DFT results

crystal; symmetry; method; result
Pt2 Ru3 V4; No. 12; r2SCAN+SOC; "magnetic anisotropy constant 0.69 MJ/m³; magnetic anisotropy energy 0.27 meV per magnetic atom; magnetic anisotropy field 8.3 T; magnetic hardness parameter 4.46; bound on the energy product 9 kJ/m³"
Co1 Fe2 Rh1; No. 123; r2SCAN+SOC; "magnetic anisotropy constant -0.0026 MJ/m³; magnetic anisotropy energy -0.0003 meV per magnetic atom"
Mn1 Rh1 Ta2; No. 123; r2SCAN+SOC; "magnetic anisotropy constant 1.07 MJ/m³; magnetic anisotropy energy 0.42 meV per magnetic atom; magnetic anisotropy field 5.6 T; magnetic hardness parameter 2.40; bound on the energy product 46 kJ/m³"
Ni9CuZn2; P4/mmm; r2SCAN+SOC; "magnetic anisotropy constant 0.38 MJ/m³; magnetic anisotropy energy 0.035 meV per magnetic atom; magnetic anisotropy field 2.4 T; magnetic hardness parameter 1.72; bound on the energy product 33 kJ/m³"
Co1 Pd1 V1; No. 12; r2SCAN+SOC; "magnetic anisotropy constant 0.54 MJ/m³; magnetic anisotropy energy 0.13 meV per magnetic atom"
Ni1 Rh1 S4; No. 14; r2SCAN+SOC; "magnetic anisotropy constant 0.18 MJ/m³; magnetic anisotropy energy 0.10 meV per magnetic atom"
Ir2 O6 Y1; No. 162; r2SCAN+SOC; "magnetic anisotropy constant -8.04 MJ/m³; magnetic anisotropy energy -2.8 meV per magnetic atom"
CrPd14Bi; P4/mmm; r2SCAN+SOC; "magnetic anisotropy constant 0.36 MJ/m³; magnetic anisotropy energy 0.56 meV per magnetic atom"
Fe3 Ge1 Te2; No. 194; r2SCAN+SOC; "magnetic anisotropy constant -0.21 MJ/m³; magnetic anisotropy energy -0.050 meV per magnetic atom"
Mn1 Rh1 Si2 Y1; No. 119; r2SCAN+SOC; "magnetic anisotropy constant 0.035 MJ/m³; magnetic anisotropy energy 0.018 meV per magnetic atom"
Ge1 Mn4 V3; No. 47; r2SCAN+SOC; "magnetic anisotropy constant 0.093 MJ/m³; magnetic anisotropy energy 0.0091 meV per magnetic atom; magnetic anisotropy field 0.44 T"
Pt6 Rh1 Zn1; No. 123; r2SCAN+SOC; "magnetic anisotropy constant 1.21 MJ/m³; magnetic anisotropy energy 0.90 meV per magnetic atom; magnetic anisotropy field 12 T; magnetic hardness parameter 5.05"